According to PET-OMAD-S (machine-learned potential), Ca6Cu6As3PSb2 (P-6) has a modulus of rigidity (Hill average) of 46.54 GPa, a Young's modulus (Voigt–Reuss–Hill average) of 114.2 GPa, a maximum zone-centre phonon frequency ω_max of the modelled cell of 299.3 cm^-1, a ΔE_mix vs. P-62m Ca3Cu3As2Sb and P-62m Ca3Cu3P2Sb of -0.439 meV atom⁻¹, a Poisson's ratio (Voigt–Reuss–Hill average) of 0.227 and a longitudinal wave velocity of the polycrystalline aggregate of 4.906 km/s.
At the optPBE-vdW level, neutral V_{K} (10-fold site) in K3OBr (P4/mbm) (supercell of 30 atoms) shows a net spin magnetic moment per cell of 1 μ_B and a largest local spin magnetic moment μ_spin of 0.206 μ_B.
At the PBEsol level, 2H-strontium nickelate shows a harmonic average of the effective mass of holes over crystal directions of 3.223 m₀ and a maximum zone-centre phonon frequency ω_max of the modelled cell of 668.9 cm^-1.
According to SOGGA, a (100) thin film of LaAu2ZnAl (about 8 Å thick, with germanium in place of the outermost aluminum) has an electron work function of 3.66 eV.
According to MACE-MPA-0+D3(BJ) (machine-learned potential), Ti substituting for La (site 2 of 2) in La2YScO6 (R3) (1 in 6) has an energy of substitution of 1.05 eV.
According to HSE06, Cd substituting for Na (site 1 of 2) in Na4TlI5 (Immm) (1 in 12) has a lattice constant a of 4.653 angstrom, a b lattice parameter of 6.732 angstrom, a c lattice constant of 23.52 angstrom, an avg. dopant–NN distance (6 neighbors) of 3.328 angstrom and an atomic volume change ΔΩ/Ω0 of 0.579 %.
At the rev-vdW-DF2 level, Ga substituting for Sn (7-fold site) in Pd2NiSn4 (R-3m) (1 in 16) shows a D(E) averaged from about 0.4 eV below to about 0.4 eV above EF of 0.382 states/eV per atom.
According to r2SCAN, the (100) surface of Mg6RhAg (I4/mmm) (6.8 Å film) has a mean nearest-neighbour (NN) spacing of 2.773 angstrom, a geometric slab thickness excluding atomic radii of 4.897 angstrom and a shortest interatomic distance of 2.590 angstrom.